Computed values

interstitial W in a-SiOₓ with stoichiometry parameter x = 1.5, total cell charge 0, mean over cells of the lowest-energy site | r2SCAN meta-GGA (remark: the glass is a bond-switching model) | net spin moment 0.0 μB
zinc-blende indium phosphide, Sn-for-In substitution adjacent to a P vacancy defect (Sn_In–Vac_P), charge +1, spin 1/2, about Cs symmetry, nucleus: P with 3 In at 2.56 to 2.57 Å and 1 Sn at 2.61 Å, 4.91 Å from the atom with the most spin, mean of 2 alike | PBEsol on HSE06 geometries (remark: this charge is never the stable one; the isotropic part lacks core polarization; in a test radical the isotropic part was over 25% off the all-electron value) | isotropic ³¹P hyperfine coupling a 120 MHz | axial ³¹P hyperfine coupling b (A∥ = a + 2b) 13.9 MHz
amorphous indium gallium zinc oxide with an atomic ratio of In:Ga:Zn = 1:2:1, In atom (neighbours O at 2.00, 2.07, 2.16, 2.18 and 2.46 Å; nearest metal Ga at 3.09 Å; 5.09 Å from the defect) at an O vacancy holding one H (charge 0; as H on metal; the missing O was bonded to 2 In and 1 Ga; nearest metals Ga at 2.0 Å, In at 2.1 Å, In at 2.2 Å, In at 3.2 Å and Zn at 3.3 Å) | r2SCAN meta-GGA (remark: a learned potential made the glass; it may ionize in a larger cell; this form is never the stable one in HSE06) | net s spin on the atom (in its PAW sphere) 0.004 electrons | net p spin on the atom (in its PAW sphere) 0.001 electrons | net d spin on the atom (in its PAW sphere) 0.001 electrons
wurtzite aluminum nitride, Hf-for-Al substitution adjacent to a Zn-for-Al substitution (Hf_Al–Zn_Al), charge -1, spin 1/2, about Cs symmetry, nucleus: Al with 4 N at 1.87 to 1.91 Å, 3.26 Å from the atom with the most spin | HSE06 hybrid DFT (remark: the isotropic part lacks core polarization) | isotropic ²⁷Al hyperfine coupling a 36.3 MHz | axial ²⁷Al hyperfine coupling b (A∥ = a + 2b) 1.84 MHz
c-silicon, Te substitutional adjacent to a Te substitutional (Te_Si–Te_Si), total magnetic moment 1 μB for q = +1 and 0 μB for q = 0 | DD-r2SCAN (remark: depends on the cell's size; such values missed their lab check) | vertical emission energy if radiative (electron capture at charge +1) 0.12 eV | vertical photoionization energy (electron release from charge 0) 0.15 eV | vertical emission energy if radiative (hole capture at charge 0) 1.00 eV | vertical photoionization energy (hole release from charge +1) 1.03 eV
the reaction Ti(CH3)2(NH3)Cp2* → Ti(CH3)2Cp2* + NH3* on N/Ti-terminated TiN(100) | harmonic transition-state theory on r2SCAN+rVV10//rev-vdW-DF2 (remark: the same calculation in rev-vdW-DF2 missed its lab check on barriers) | log10 of the forward rate constant in s⁻¹ (200 °C) 5.5 | log10 of the forward rate constant in s⁻¹ (300 °C) 6.8 | log10 of the forward rate constant in s⁻¹ (400 °C) 7.7 | log10 of the backward rate constant in s⁻¹ (300 °C, per site at unit coverages) 0.4
monoclinic HfO2 (-111) surface after fluorination (18.3 × 10¹⁴ F atoms/cm²), surface Hf atom (bonded to 4 F and 4 O; 2.2 Å below the adsorbate-free surface's top heavy atom) beside intact adsorbed XeF2, θ = 0.76 nm⁻² | r2SCAN ΔSCF on r2SCAN+rVV10 geometries (remark: its lab check passed, but had no case like this; the surface is metastable, as it has a lower form; a bond of the surface opens; less sure for a transition metal in a compound) | core-level Hf 4f7/2 binding-energy shift (relative to the substrate's own line) 0.99 eV | initial-state part of the Hf 4f7/2 shift (relative to the substrate's own line) 0.65 eV | final-state (screening) part of the Hf 4f7/2 shift (relative to the substrate's own line) 0.34 eV
neutral Si–N hydrolysis of Si(NH2)2(OH)-NHSiH3 (Si3N4 cluster model) in water, associative pathway in pure water, 6 extra explicit H2O | r2SCAN-D4/SMD//B3LYP-D4 (remark: this method missed its lab check; the change with temperature is unreliable; ωB97M-V's Si-N barriers are far below those from measured etch rates) | log10 of the Eyring rate per bond in s⁻¹ (80 °C, in pure water) 5.9 | log10 of the Eyring rate per bond in s⁻¹ (160 °C, in pure water) 5.4
amorphous indium gallium zinc oxide with an atomic ratio of In:Ga:Zn = 1:3:2, In atom (bonded to 5 O; 2.67 Å from the defect) at interstitial H (charge +1; as a hydroxyl; nearest metals Zn at 2.5 Å, Zn at 2.5 Å, In at 2.6 Å, In at 2.7 Å and In at 2.8 Å) | HSE06 on r2SCAN geometries (remark: such values missed their lab check, which had only other elements; a learned potential made the glass) | quadrupole coupling C_Q of ¹¹⁵In -250 MHz
β-Si3N4(0001) with 6.0 OH and 6.0 NH per nm², etch step (*N)2SiF2 + HF(g) + H2O(g) → (*N)SiF3 + *NH + H2O(g) (HF breaking the Si-N back bond, with H2O as the proton's relay; once the site has reacted with 1 HF; the site also has a dative bond to *NH2), 1.50 nm² cell | r2SCAN+rVV10 (remark: one edge is a state of the slab's back; the surface is metastable, as it has a lower form) | highest occupied level of the slab (before the step, relative to vacuum) -6.40 eV | lowest unoccupied level of the slab (before the step, relative to vacuum) -1.77 eV | highest occupied level of the slab (after the step, with any gaseous product gone, relative to vacuum) -6.21 eV | lowest unoccupied level of the slab (after the step, with any gaseous product gone, relative to vacuum) -1.58 eV
TiAl3 in I4/mmm, Os on Al's site, the lowest of the inequivalent sites | RPBE on r2SCAN geometries (remark: not checked against measurements) | solution energy (against bulk Os and bulk Al) 0.48 eV
gaseous Co(CO)2(NO)(NMe3), name: dicarbonyl(nitrosyl)(trimethylamine)cobalt | G0W0@ωB97X-D3(BJ)//ωB97X-D3(BJ) (remark: not checked against measurements; spin-contaminated) | binding energy of occupied level 1 (counted from the highest, with levels of like energy grouped) 7.4 eV | binding energy of occupied level 2 (counted from the highest, with levels of like energy grouped) 7.5 eV | binding energy of occupied level 3 (counted from the highest, with levels of like energy grouped) 8.2 eV | binding energy of occupied level 4 (counted from the highest, with levels of like energy grouped) 8.3 eV | binding energy of occupied level 5 (counted from the highest, with levels of like energy grouped) 8.3 eV | binding energy of occupied level 6 (counted from the highest, with levels of like energy grouped) 8.5 eV
Ru(0001) (clean surface), O atom (bonded to C; one of 3 alike) of intact adsorbed Cr(CO)6, θ = 0.99 nm⁻² | r2SCAN+rVV10 (remark: at best metastable, as a reacted form is lower) | bond length O-C 1.14 Å | height above the adsorbate-free surface's top heavy atom 4.3 Å
cubic CdMg3Te4 in P-43m, Ge-for-Te substitution (Ge_Te), ordered phase of the alloy | HSE06 hybrid DFT (remark: spin-orbit coupling matters here, and is left out; the host's gap may be too narrow) | transition level above valence band (-1/-2) 2.21 eV | transition level below conduction band (-1/-2) 0.54 eV
hydroxylated monoclinic ZrO2(-111), with 4.5 bridging OH per nm², C atom (bonded to 2 H, O and C) of intact adsorbed SiMe3(OEt), coverage 0.75 per nm² | HSE06 ΔSCF on r2SCAN+rVV10 geometries (remark: its lab check passed, but had no case like this; a bond of the surface opens) | core-level C 1s binding energy (from the vacuum level of the adsorbate-free surface, calibrated to one measured line) 291.89 eV
trivalent Si center back-bonded to two Si atoms and one O atom near the Si(001)/HfSiO4 interface, 0.6 Å into the Si from interface 2, the lower (001) face of Si against HfSiO4, total charge 0, reaction: Si-H + H2O → Si-OH + H2 | r2SCAN+rVV10 (remark: one path at one site in one model; not checked against measurements) | energy of the initial state relative to the neutral passivated site alone and H2O in the gas -1.00 eV | energy of the transition state relative to the neutral passivated site alone and H2O in the gas 0.53 eV | energy of the final state relative to the neutral passivated site alone and H2O in the gas -0.83 eV